Computed values

## KLi2Sb (R3m)
PET-OMat-S (machine-learned potential) results
bulk modulus: 16 GPa

## AgGaGe₅ (P4/mmm)
HSE06 results
density of states within about 0.2 eV of the Fermi energy: 0.311 states/eV per atom
shear modulus (VRH average): 10.93 GPa
E_VRH: 31.14 GPa
elastic stiffness constant C11: 86.52 GPa
elastic stiffness constant C12: 57.07 GPa
elastic stiffness constant C13: 62.93 GPa

## AlTi₆Zn (Pm3̄)
r2SCAN results
E_f: -0.19 eV per atom

## LiCaCl3 (R3c)
r2SCAN results
reciprocal of the direction-averaged inverse hole effective mass: 1.396 m0

## In₂Sr (Imma)
r2SCAN results
calculated density: 5.874 g/cm3
mean nearest-neighbour (NN) spacing: 3.120 angstrom
lattice parameter a: 5.084 angstrom
cell length b: 8.174 angstrom
length of lattice vector c: 8.633 angstrom
In-site bond length averaged over the 4 nearest neighbours: 2.998 angstrom

## pyrite-type GeO₂
LAK results
E_f: -1.67 eV per atom
experiment: GeO2 (hexagonal, P3121): formation enthalpy = -1.9164 eV/atom (298 K, fluorine bomb calorimetry)

## CdCl₂H₂O₂Sr (P3m1)
r2SCAN results
theoretical minimum direct band gap: 3.909 eV

## Sc2FeRuIn2 (Amm2), +3.6% uniaxial strain along [100]
HSE06 results
lattice parameter a: 4.835 angstrom
cell length b: 4.677 angstrom
length of lattice vector c: 9.532 angstrom
calculated density: 7.342 g/cm3
mean nearest-neighbour (NN) spacing: 2.732 angstrom
d_min(Ru–first shell): 2.700 angstrom

## ordered BaSr₀.₅Ca₀.₅BiBr (R3m)
r2SCAN results
average volume per atom: 41.2 Å³ per atom

## BaAlIn3 (I4mm), on the lattice of BaMgIn3
r2SCAN results
basal-plane ρ_e-ph at 300 K: 17.49 μΩ·cm
ρ_ph(300 K) along c: 73.83 μΩ·cm
dimensionless electron–phonon coupling λ_el-ph: 0.304
electron mean free path λ (300 K): 12.63 nm

## ordered LiTa₀.₅Nb₀.₅O₃ (Amm2), +0.5% biaxial strain in the (001) plane
r2SCAN results
remark: without LO-TO splitting
highest optical phonon frequency at Γ: 888 cm-1

## fluorite CaF₂, -2% uniaxial strain along [110]
r2SCAN results
ΔE vs. the undeformed cell: 1.771 meV atom⁻¹
σ_uniaxial (tensile > 0): -2.115 GPa

## AgCoNi₂ (R3̄m)
HSE06 results
remark: doubtful: the cells may be in different spin or electronic states, so their differences needn't come from the stated change
average volume per atom: 13.9 Å³ per atom

## Hf2Nb3N4 (P-3m1)
PBEsol results
min. optical phonon freq. at Γ (imag. as negative): 59.35 cm-1

## AgF₆K (R3̄m)
PBEsol results
static ε_r: 6.2

## CaNa₂O₂ (P3̄m1)
HLE16 results
remark: doubtful
reciprocal of the direction-averaged inverse hole effective mass: 3.934 m0